{"formula": "glassy Mo61Ti26Al13", "xc": "r2SCAN", "remark": "a learned potential made the glass; some cells are partly ordered; this method failed its lab check", "overall thermal conductivity λ at 300 K [W/m-K]": 6.08, "ke (T = 300 K) [W/m-K]": 5.38, "κph at 300 K [W/m-K]": 0.69}
{"formula": "glassy Zr62Ti38", "xc": "r2SCAN", "remark": "a learned potential made the glass; some cells are partly ordered; this method failed its lab check", "overall thermal conductivity λ at 300 K [W/m-K]": 5.29, "ke (T = 300 K) [W/m-K]": 4.62, "κph at 300 K [W/m-K]": 0.66}
{"formula": "glassy Ni50Ta20B30", "xc": "r2SCAN", "remark": "a learned potential made the glass; this method failed its lab check", "overall thermal conductivity λ at 300 K [W/m-K]": 4.43, "ke (T = 300 K) [W/m-K]": 3.86, "κph at 300 K [W/m-K]": 0.57}
{"formula": "glassy W70Si30", "xc": "r2SCAN", "remark": "a learned potential made the glass; this method failed its lab check", "overall thermal conductivity λ at 300 K [W/m-K]": 4.75, "ke (T = 300 K) [W/m-K]": 4.24, "κph at 300 K [W/m-K]": 0.51}
{"formula": "glassy W58Al21Zr21", "xc": "r2SCAN", "remark": "a learned potential made the glass; this method failed its lab check", "overall thermal conductivity λ at 300 K [W/m-K]": 4.76, "ke (T = 300 K) [W/m-K]": 4.30, "κph at 300 K [W/m-K]": 0.46}
{"formula": "amorphous Mo52Ta26Si22", "xc": "r2SCAN", "remark": "a learned potential made the glass; this method failed its lab check", "overall thermal conductivity λ at 300 K [W/m-K]": 5.20, "ke (T = 300 K) [W/m-K]": 4.66, "κph at 300 K [W/m-K]": 0.54}
{"formula": "amorphous W49Zn29Al22", "xc": "r2SCAN", "remark": "a learned potential made the glass; some cells are partly ordered; this method failed its lab check", "overall thermal conductivity λ at 300 K [W/m-K]": 4.16, "ke (T = 300 K) [W/m-K]": 3.67, "κph at 300 K [W/m-K]": 0.48}
{"formula": "Zr50N35Ta10Si5 glass", "xc": "r2SCAN", "remark": "a learned potential made the glass; this method failed its lab check", "overall thermal conductivity λ at 300 K [W/m-K]": 3.21, "ke (T = 300 K) [W/m-K]": 2.68, "κph at 300 K [W/m-K]": 0.54}
{"formula": "glassy W57B31Nb12", "xc": "r2SCAN", "remark": "a learned potential made the glass; this method failed its lab check", "overall thermal conductivity λ at 300 K [W/m-K]": 4.93, "ke (T = 300 K) [W/m-K]": 4.40, "κph at 300 K [W/m-K]": 0.53}
{"formula": "glassy Ni50Ti50", "xc": "r2SCAN", "remark": "a learned potential made the glass; this method failed its lab check", "overall thermal conductivity λ at 300 K [W/m-K]": 4.33, "ke (T = 300 K) [W/m-K]": 3.48, "κph at 300 K [W/m-K]": 0.85}
{"formula": "Zr80N20 glass", "xc": "r2SCAN", "remark": "a learned potential made the glass; this method failed its lab check", "overall thermal conductivity λ at 300 K [W/m-K]": 4.33, "ke (T = 300 K) [W/m-K]": 3.78, "κph at 300 K [W/m-K]": 0.55}
{"formula": "glassy Ti70B30", "xc": "r2SCAN", "remark": "a learned potential made the glass; this method failed its lab check", "overall thermal conductivity λ at 300 K [W/m-K]": 4.23, "ke (T = 300 K) [W/m-K]": 3.44, "κph at 300 K [W/m-K]": 0.79}
{"formula": "amorphous W76Al18Nb6", "xc": "r2SCAN", "remark": "a learned potential made the glass; some cells are partly ordered; this method failed its lab check", "overall thermal conductivity λ at 300 K [W/m-K]": 4.98, "ke (T = 300 K) [W/m-K]": 4.47, "κph at 300 K [W/m-K]": 0.51}
{"formula": "W60Si40 glass", "xc": "r2SCAN", "remark": "a learned potential made the glass; this method failed its lab check", "overall thermal conductivity λ at 300 K [W/m-K]": 4.28, "ke (T = 300 K) [W/m-K]": 3.82, "κph at 300 K [W/m-K]": 0.46}
{"formula": "amorphous Ni54Si34B12", "xc": "r2SCAN", "remark": "a learned potential made the glass; this method failed its lab check", "overall thermal conductivity λ at 300 K [W/m-K]": 4.52, "ke (T = 300 K) [W/m-K]": 3.78, "κph at 300 K [W/m-K]": 0.74}
{"formula": "glassy Ni61Si39", "xc": "r2SCAN", "remark": "a learned potential made the glass; this method failed its lab check", "overall thermal conductivity λ at 300 K [W/m-K]": 4.77, "ke (T = 300 K) [W/m-K]": 4.01, "κph at 300 K [W/m-K]": 0.76}